DFT results

formula	symmetry	system	observed	theory	remark	result
trigonal Al$_2$VTi$_3$C$_2$	P$\bar{3}$m1	boron atom occupying a carbon lattice site (site 2 of 3), 25% B	-	DFT-r2SCAN	-	a 3.030 angstrom; c 27.20 angstrom; average bond length at the dopant site (6 nearest neighbors) 2.117 angstrom; per-atom volume change ΔV/V$_0$ 1.749 %
monoclinic Zn$_2$PdNi$_3$La$_4$	Cm	-	-	DFT-PBEsol	-	calculated density 7.963 g/cm³; mean nearest-neighbor separation 2.696 angstrom; a 7.019 angstrom; length of lattice vector b 8.433 angstrom; c 6.991 angstrom; lattice parameter β (conventional cell) 102.4 deg
monoclinic Al$_4$CuAgNi	Pm	-	-	DFT-PBEsol	-	calculated density 5.655 g/cm³; mean nearest-neighbor separation 2.567 angstrom; c 14.53 angstrom; lattice parameter β (conventional cell) 96.48 deg; mean interatomic distance between silver and its 12 nearest neighbouring atoms 2.728 angstrom; mean interatomic distance between nickel and its 12 nearest neighbouring atoms 2.708 angstrom
tetragonal NiRuCa$_2$Ge$_2$	P$\bar{4}$m2	cobalt atom occupying a ruthenium lattice site, 1 in 4	-	DFT-r2SCAN	-	substitution energy 0.3 eV
Mg3SSe2	Cc	-	-	MACE-MPA-0 (machine-learned potential)	without LO-TO splitting	ω$_{max}$(Γ) 309 cm^-1
tetragonal CdMgSSe (110)	P4/mmm	13.6 Å film	-	r²SCAN+SOC	-	calculated E$_g$ 0.4 eV
monoclinic Sn$_4$Al$_2$Cu$_3$Ag$_6$	C2/m	-	-	r²SCAN+D3(BJ)	-	DOS within ~0.4 eV of E$_F$ 0.342 states/eV per atom
cubic InZn$_4$Ag	F$\bar{4}$3m	cadmium atom occupying a zinc lattice site, 1 in 16	-	PET-OMAD-S (machine-learned potential)	-	substitution energy 0.3 eV
Cu3Sn	P63/mmc	-	Cu3Sn (phase not stated): formation enthalpy = -30.1 kJ/mol	r²SCAN+SOC	doubtful: it includes the strain energy of another functional's geometry	formation energy per atom 0.0 eV atom⁻¹
NbPtSi2	P4/nmm	-	-	DFT-r2SCAN	-	DOS within ~0.4 eV of E$_F$ 0.437 states/eV per atom
hexagonal SnAl$_3$Ni$_4$RuLa$_6$	P$\bar{6}$m2	neutral ruthenium antisite on the nickel site (12-fold site), 30-atom cell	-	DFT-HSE06	doubtful: the average over energy may be far from the value at the Fermi level itself, and can even change the other way	DOS within ~0.4 eV of E$_F$ 0.641 states/eV per atom
Mg2C3	Pnnm	-	-	vdW-DF2	-	calculated widest band gap in the vicinity of the Fermi level 1.810 eV; calculated energy gap between occupied and unoccupied states 1.810 eV
monoclinic Zr$_3$N$_2$	C2/m	-	-	DFT-HSE06	-	DOS within ~0.4 eV of E$_F$ 0.326 states/eV per atom
trigonal WNbSi$_3$C$_5$	P3m1	neutral copper in an interstitial position, 40-atom cell, from the pure elements	-	DFT-r2SCAN	doubtful: the cells may differ in a second way, such as a distortion that only some of them made, so their differences needn't come from the stated change	E$_{form}$ 1.1 eV
Ca3Ni8In	R3m	neutral Ni vacancy (site 1 of 4), 36-atom cell, from the pure elements	-	DFT (LDA)	doubtful: it includes the strain energy of another functional's geometry	E$_{form}$ 1.4 eV
triclinic Ag$_2$B$_2$TeSe$_3$	P1	-	-	evGW0@PBEsol	-	threshold energy for strong absorption (10 per micrometer) 2.898 eV; reflectance (589 nm) 27.73 %; 589 nm refractive index 3.225; extinction coefficient κ (λ = 589 nm) 0.003; 193 nm refractive index 2.013; extinction coefficient κ (λ = 193 nm) 2.005